HSE06 on r2SCAN geometries predicts that a Zn atom (bonded to 4 O; 3.26 Å from the defect) at interstitial H (charge -1; as H on metal; nearest metals Zn at 1.6 Å, In at 1.9 Å, In at 3.0 Å, Zn at 3.3 Å and Zn at 3.3 Å) in amorphous In-Ga-Zn-O (In:Ga:Zn = 2:2:1) (remark: such values missed their lab check; a learned potential made the glass; usually not the lowest form at this charge; includes a lasting rearrangement of the glass) has a ⁶⁷Zn NQCC (C_Q) of -28.0 MHz.
ωB97M-V//ωB97X-D3(BJ) gives the gas-phase dissociation AsCl⁻ → As⁻ + Cl (remark: not checked against measurements) a ΔE_diss(0 K) of 3.69 eV.
B2GP-PLYP-D3(BJ)//ωB97X-D3(BJ) predicts that the production of OCH2CF3⁻ plus HfCl3 by dissociative attachment of a free electron to vapor-phase HfCl3(OCH2CF3) (remark: not checked against measurements) has a thermochemical onset at 0 K of 3.01 eV.
optB88-vdW on rev-vdW-DF2 geometries gives an ordered monolayer of the thiol C2H6S (R-SH → RS* + ½ H2, R = ethyl) on unmodified cobalt (0001) (grafting density 4.76 molecules/nm², 1 per simulation cell) (remark: not checked against measurements) an energy change per molecule on reaction of the gas with the uncoated surface (negative if energy is released) of -1.79 eV.
PW6B95-D3(BJ)//ωB97X-D3(BJ) predicts that the reactant complex of the gas-phase protolysis Rh(acac)(cod) + HCl → Rh(cod)Cl + Hacac (singlet; Hacac: acetylacetone (enol), acac: acetylacetonate, cod: 1,5-cyclooctadiene) (remark: not checked against measurements) has an enthalpy minus the summed enthalpies of the isolated reactants, all at 298 K of -29.4 kJ mol⁻¹.
r2SCAN+rVV10 gives a C atom (bonded to 3 H and C; one of 2 alike) of intact adsorbed AlMe2(OiPr) on dried amorphous SiO2, with strained, exposed Si and 1.4 free OH per nm² (coverage 0.69 per nm²) (remark: one small patch, and a learned potential made the glass; the surface is metastable, as it has a lower form; at best metastable, as a reacted form is lower) a bond length d(C-H) of 1.09 angstrom, a length of the C–C bond of 1.51 angstrom and a height h above the top non-H atom of the adsorbate-free slab of 1.7 angstrom.
rev-vdW-DF2 predicts that the band of the rock of PH2 bonded to Si (one mode per cell) at the reacting site after the step PH3(g) → PH2* + H* (at two neighbouring top atoms (bare Si and bare Si)) on Si(111) slab with H atoms on the remaining surface sites (supercell cross-section 1.2 nm²) (remark: not checked against measurements; the product may have lower forms) has an out-of-plane IR intensity per cell of 0.0 km/mol.
PBE0-D3(BJ)//ωB97X-D3(BJ) gives gaseous MoO2Cl(NEt2) (name: chloro(diethylamido)dioxomolybdenum) (remark: not checked against measurements) a vertical ionization energy of 9.22 eV, a vertical electron affinity of 0.65 eV, an EA_adiab of 1.61 eV and a negative-ion vertical detachment energy of 2.58 eV.
DFT (r2SCAN) gives interstitial O2 in amorphous In-Zn-O (In:Zn = 5:1) (at a site beside a void where it rests at charge 0 as a triplet O2 molecule, with O bonded to In at 2.37 Å, In at 2.44 Å, and O bonded to no metal, Fermi level at the conduction band minimum, against O2 gas) (remark: a learned potential made the glass; not checked against measurements, and a related check on crystals missed; without dispersion; one site in one model; in a larger cell the conduction band may take its electrons) an E^f (q = -2) of 0.82 eV.
one-shot HSE06 on r2SCAN+rVV10 orbitals and geometries predicts that a freestanding HfO2 membrane with (111) faces and 5 cation layers, derived from the polar oIII polymorph (Pca2_1) (uncapped clean surfaces, c-axis polar) (remark: not checked against measurements) has a polymorph energy of the bulk from which the slab was cut, measured from the monoclinic (P21/c) bulk of 71.9 meV per cation.
scalar-relativistic MP2 gives an isolated neutral Fe–W atom pair (lowest-energy state found, zero impact parameter, as a function of c.m. collision energy) (remark: not checked against measurements; lacks spin-orbit coupling, which matters here; less sure, as one determinant describes the pair poorly; far from CCSD(T), as second order isn't enough) a r_min at 1 eV of 1.426 angstrom.
a collision-limit estimate on PBE0-D3(BJ) predicts that the gas-phase reaction Mg(tBu)Cl → MgCl + tBu (remark: not checked against measurements) has a maximum possible log10 k∞ at 200 °C, k∞ in s⁻¹ of -1.0, a maximum possible log10 k∞ at 300 °C, k∞ in s⁻¹ of 2.5 and a maximum possible log10 k∞ at 400 °C, k∞ in s⁻¹ of 4.9.